Simulation summary

Within PBEsol on HSE06 geometries, a Si dangling bond (backed by two Si and one Ge) (charge 0; spin moment 1 μB; 1.0 Å into the Si0.75Ge0.25 from the interface; nearest its centre are Si at 0.0 Å, Si at 2.3 Å and Si at 2.3 Å) in a stack of nitrided SiO2 on Si0.75Ge0.25(110) strained to Si (remark: atoms' shifts narrowly missed their lab check; one small model of the interface) is found to have a Si 2p ΔBE due to the defect (initial state, single atom, r = 3.7 Å from the defect centre) of 0.05 eV, an O 1s ΔBE due to the defect (initial state, single atom, r = 3.7 Å from the defect centre) of -0.01 eV, a mean initial-state Si 2p core-level shift (CLS) in binding energy due to the defect for 2 atoms at 3.8 Å from its centre of -0.01 eV, a mean initial-state Si 2p core-level shift (CLS) in binding energy due to the defect for 4 atoms at 3.9 Å from its centre of -0.01 eV, an O 1s ΔBE due to the defect (initial state, single atom, r = 4.1 Å from the defect centre) of -0.01 eV and an O 1s ΔBE due to the defect (initial state, single atom, r = 4.2 Å from the defect centre) of -0.02 eV.
A surface N atom (bonded to H and 3 Ti, and to Al of the adsorbate; 0.2 Å above the adsorbate-free surface's top heavy atom) beside the adsorbed product of the step N-H* + AlMe2(OiPr) → N-AlMe(OiPr)* + CH4 on TiN(111) with a full NH adlayer extending the nitrogen sublattice (coverage 1.08 × 10¹⁴ cm⁻²) was studied in r²SCAN+rVV10 (remark: an idealized termination; the product may have lower forms), where its d_N-H equals 1.02 Å, its minimum N–Ti bond length equals 2.10 Å, its length of the longest nitrogen–titanium bond equals 2.31 Å and its N–Al bond length to the adsorbate equals 2.00 Å.
amorphous TiO₂ with one added W atom (charge: +6, configurational average over supercells) was studied in DD-PBE0 on r²SCAN geometries (remark: not checked against measurements; a learned potential made the glass; a saddle is unconfirmed; a lower path may be missing), where its E_m for migration 10 Å away from the lowest-energy site equals 4.91 eV.
A C atom (bonded to H, 2 C and Ru; one of 7 alike) of intact adsorbed RuCp2 on bare β-Si₃N₄ (0001) surface (coverage 0.67 × 10¹⁴ cm⁻²) was studied in r²SCAN ΔSCF on r²SCAN+rVV10 geometries (remark: its lab check passed, but had no case like this; the surface is metastable, as it has a lower form; partly dissociated, with a bond stretched by over 18%), where its binding energy E_b of the carbon 1s level with respect to the vacuum level of the surface without adsorbates (calibrated to one measured line) equals 290.84 eV.
A surface O atom (bonded to H and 2 Hf; donating an H bond to O; 0.3 Å below the adsorbate-free surface's top heavy atom) beside the adsorbed product of the step O-H* + (O)2HfCl2* → (O)3HfCl* + HCl (earlier: HfCl4 binds at O-H and loses Cl as HCl, then the grafted group loses Cl as HCl to another O-H) on OH-terminated m-HfO₂(001) (7.6 bridging OH nm⁻²) (coverage 0.95 × 10¹⁴ cm⁻²) was studied in r²SCAN on r²SCAN+rVV10 geometries (remark: the product may have lower forms), where its Bader charge on O in the ground state equals -1.34 e and its O Bader charge (core-hole state, incl. hole charge) equals -0.82 e.
Within rev-vdW-DF2, the reaction Ir(EtCp)(chd)(g) + 7 NH3(g) → Ir(s) + C6H6(g) + 7 HCN(g) + 25/2 H2(g) (chd: 1,3-cyclohexadiene) (remark: this method missed its lab check, putting depositions too far uphill) is found to have a reaction energy (electronic) of 14.64 eV, a Gibbs free energy change at 200 °C for gaseous reactants and products each at 1 bar of 3.69 eV, a Gibbs free energy change at 300 °C for gaseous reactants and products each at 1 bar of 2.01 eV and a Gibbs free energy change at 400 °C for gaseous reactants and products each at 1 bar of 0.30 eV.
The band of the bend of OH bonded to Hf and Sn (mixed with the bend of OH bonded to Si; the higher in wavenumber of 2 such; one mode per cell) at the reacting site after the step Sn-O-H* + HfCl4 → Sn-O-HfCl3* + HCl (earlier: SnCl4 binds at O-H and loses Cl as HCl, then H2O replaces the grafted group's Cl with OH, releasing HCl (three times)) on (101) surface of α-cristobalite SiO₂ with 4.9 Q³ silanols/nm² (cell area 1.6 nm²) was studied in rev-vdW-DF2 (remark: not checked against measurements; the product may have lower forms), where its absolute IR intensity A per cell (E-field perpendicular to the surface) equals 10 km/mol.
Within r²SCAN+rVV10, perovskite SrHfO₃:Sn (4 Sn_Hf per 8 f.u.) (one quasi-random structure, cell and atomic positions fully optimized) (remark: not checked against measurements) is found to have a formation energy relative to 0.5 perovskite SrHfO₃ + 0.5 perovskite SrSnO₃ of -34.5 meV per formula unit.